Within harmonic transition-state theory on optB88-vdW//rev-vdW-DF2, the reaction Ru(tmm)(CO)3* → Ru(tmm)(CO)2* + CO* on Ru(10-15) precovered with 2.4 tmm per nm² (1.69 nm² cell, tmm: trimethylenemethane) (remark: the same calculation in rev-vdW-DF2 missed its lab check on clean surfaces' barriers; may be too fast, as any rise to the separated fragments isn't counted) is found to have a common logarithm of the reaction probability per surface collision from the gas phase at 300 °C, layer blocking not included of 0.0.
the reaction Rh(hfac)(CO)2* → Rh(CO)2* + hfac* on Rh(111) precovered with 11.4 Al per nm² (1.57 nm² cell, hfac: hexafluoroacetylacetonate) was studied in harmonic transition-state theory on RPBE//rev-vdW-DF2 (remark: the layer has a lower arrangement that the search missed; the surface itself rearranges; the search may have missed a lower arrangement of the layer; may be too fast, as any rise to the separated fragments isn't counted), where its log10 of the reactive sticking probability at 300 °C equals 0.0.
the reaction Ni(CH2CHCH2)(Cp)* → Ni(Cp)* + CH2CHCH2* on Al/Ni-terminated NiAl(110) precovered with 22.4 Ni per nm² (0.94 nm² cell) was studied in harmonic transition-state theory on RPBE//rev-vdW-DF2 (remark: the surface itself rearranges; the layer rearranges into a higher form than its reference, and a lower one may exist; only an estimate, as no saddle converged; may be too fast, as any rise to the separated fragments isn't counted), where its log10 of the reactive sticking probability at 300 °C equals 0.0.
the reaction Mo(PhEt)2* → Mo(cyclo[C(CHCH3)CHCHCHCHCH])(PhEt)* + H* on Mo(110) precovered with 9.1 CO per nm² (1.75 nm² cell, PhEt: ethylbenzene) was studied in harmonic transition-state theory on optB88-vdW//rev-vdW-DF2 (remark: the same calculation in rev-vdW-DF2 missed its lab check on clean surfaces' barriers; any barrier to entering the layer is left out; may be too fast, as any rise to the separated fragments isn't counted), where its common logarithm of the reaction probability per surface collision from the gas phase at 300 °C, layer blocking not included equals 0.0.
Within harmonic transition-state theory on rev-vdW-DF2, the Al(CH3)2–Cl bond-breaking step Al(CH3)2Cl* → Al(CH3)2* + Cl* on Al-terminated RuAl(100) with 1.9 PF3 nm⁻² preadsorbed (supercell area of 1.07 nm²) (remark: this method missed its lab check on clean surfaces' barriers; may be too fast, as any rise to the separated fragments isn't counted) is found to have a common logarithm of the reaction probability per surface collision from the gas phase at 300 °C, layer blocking not included of 0.0.
Within harmonic transition-state theory on rev-vdW-DF2, *Ni(PF3)4 → *Ni(PF3)3 + *PF3 on NiSi(111) (Ni/Si-terminated, Si precoverage 13.0 nm⁻²) (supercell area of 1.54 nm²) (remark: this method missed its lab check on clean surfaces' barriers; the surface itself rearranges; the search may have missed a lower arrangement of the layer) is found to have a log10 of the reactive sticking probability at 300 °C of -6.2.
the SiH2N(CH3)2–H bond-breaking step SiH3N(CH3)2* → SiH2N(CH3)2* + H* on Si-terminated TaSi2(10-12) with 7.9 CH3 nm⁻² preadsorbed (supercell area of 1.53 nm²) was studied in harmonic transition-state theory on r2SCAN+rVV10//rev-vdW-DF2 (remark: the same calculation in rev-vdW-DF2 missed its lab check on clean surfaces' barriers; the layer has a lower arrangement that the search missed; the surface itself rearranges; may be too fast, as any rise to the separated fragments isn't counted), where its common logarithm of the reaction probability per surface collision from the gas phase at 300 °C, layer blocking not included equals -10.3.
the reaction SiH3Cl* → SiH2Cl* + H* on Si-terminated NbSi2(10-12) precovered with 3.9 N(CH3)2 per nm² (1.53 nm² cell) was studied in harmonic transition-state theory on r2SCAN+rVV10//rev-vdW-DF2 (remark: the same calculation in rev-vdW-DF2 missed its lab check on clean surfaces' barriers; the layer rearranges into a higher form than its reference, and a lower one may exist; any barrier to entering the layer is left out), where its common logarithm of the reaction probability per surface collision from the gas phase at 300 °C, layer blocking not included equals -2.3.
Within harmonic transition-state theory on RPBE//rev-vdW-DF2, the reaction Sc(Me-amd)Cp2* → Sc(cyclo[CCHCHCHCH])(Me-amd)(Cp)* + H* on Al/Sc-terminated Al3Sc(111) precovered with 15.3 Al per nm² (2.03 nm² cell, Me-amd: N,N'-dimethylacetamidinate) (remark: the surface itself rearranges; the layer rearranges into a higher form than its reference, and a lower one may exist; the barrier may be too low, as DFT didn't follow the whole path; only an estimate, as no saddle converged; may be too fast, as any rise to the separated fragments isn't counted) is found to have a log10 of the reactive sticking probability at 300 °C of -18.9.
Within harmonic transition-state theory on RPBE//rev-vdW-DF2, the reaction Mo(C6H6)2* → Mo(cyclo[CCHCHCHCHCH])(C6H6)* + H* on Si-terminated tetragonal MoSi2(112) precovered with 4.8 H per nm² (supercell area of 1.65 nm²) (remark: the surface itself rearranges; any barrier to entering the layer is left out; may be too fast, as any rise to the separated fragments isn't counted) is found to have a common logarithm of the reaction probability per surface collision from the gas phase at 300 °C, layer blocking not included of -19.8.
the reaction SiH3N(CH3)2* → N(CH3)2* + SiH3* on Si-terminated tetragonal WSi2(112) precovered with 6.4 Br per nm² (1.24 nm² cell) was studied in harmonic transition-state theory on rev-vdW-DF2 (remark: this method missed its lab check on clean surfaces' barriers; the layer has a lower arrangement that the search missed; the surface itself rearranges; may be too fast, as any rise to the separated fragments isn't counted), where its common logarithm of the reaction probability per surface collision from the gas phase at 300 °C, layer blocking not included equals -19.0.
the surface reaction CoH(PF3)4(ads) → Co(PF3)4(ads) + H(ads) on Co/Si-terminated CoSi(100) initially covered with PF3 at 2.6 per nm² (supercell area of 1.56 nm²) was studied in harmonic transition-state theory on r2SCAN+rVV10//rev-vdW-DF2 (remark: the same calculation in rev-vdW-DF2 missed its lab check on clean surfaces' barriers; the slab's lower magnetic state isn't used; may be too fast, as any rise to the separated fragments isn't counted), where its common logarithm of the reaction probability per surface collision from the gas phase at 300 °C, layer blocking not included equals -1.8.
the reaction SiH3CH3* → SiH2CH3* + H* on Si-terminated MnP-type RhSi(011) (axes b < a < c) precovered with 8.8 CH3 per nm² (supercell area of 1.58 nm²) was studied in harmonic transition-state theory on r2SCAN+rVV10//rev-vdW-DF2 (remark: the same calculation in rev-vdW-DF2 missed its lab check on clean surfaces' barriers; the layer has a lower arrangement that the search missed; the barrier may be too high, as the path starts above the reactants' lowest state; counts from the reactant's rearranged layer; the top may be too high, as its layer is in a higher form than the reactant's; the search may have missed a lower arrangement of the layer), where its common logarithm of the reaction probability per surface collision from the gas phase at 300 °C, layer blocking not included equals -13.7.
the reaction AlH3(N(CH3)3)* → AlH2(N(CH3)3)* + H* on Al-terminated Al3Ta(110) precovered with 3.6 N(CH3)2 per nm² (supercell area of 1.4 nm²) was studied in harmonic transition-state theory on RPBE//rev-vdW-DF2 (remark: the layer rearranges into a higher form than its reference, and a lower one may exist; any barrier to entering the layer is left out; only an estimate, as no saddle converged; may be too fast, as any rise to the separated fragments isn't counted), where its common logarithm of the reaction probability per surface collision from the gas phase at 300 °C, layer blocking not included equals -14.5.
Within harmonic transition-state theory on optB88-vdW//rev-vdW-DF2, *Al(C2H5)3 → *Al(C2H5)2 + *C2H5 on CoAl(110) (Al/Co-terminated, Co precoverage 17.6 nm⁻²) (supercell area of 0.91 nm²) (remark: the same calculation in rev-vdW-DF2 missed its lab check on clean surfaces' barriers; the barrier may be far too high, as the path may not begin at the reactant's lowest pose; the barrier may be far too high, as the top wasn't joined to the reactant; the barrier may be too low, as DFT didn't follow the whole path; no saddle, as the path falls straight to the products; may be too fast, as any rise to the separated fragments isn't counted) is found to have a log10 of the reactive sticking probability at 300 °C of 0.0.
the reaction Cu(P(CH3)3)(Cp)* → Cu(cyclo[CCHCHCHCH])(P(CH3)3)* + H* on Al-terminated θ-CuAl2(001) precovered with 2.7 CH3CH(CH2)CH3 per nm² (1.83 nm² cell) was studied in harmonic transition-state theory on r2SCAN+rVV10//rev-vdW-DF2 (remark: the same calculation in rev-vdW-DF2 missed its lab check on clean surfaces' barriers; the barrier may be far too high, as the path may not begin at the reactant's lowest pose; the surface itself rearranges; the search may have missed a lower arrangement of the layer; may be too fast, as any rise to the separated fragments isn't counted), where its common logarithm of the reaction probability per surface collision from the gas phase at 300 °C, layer blocking not included equals 0.0.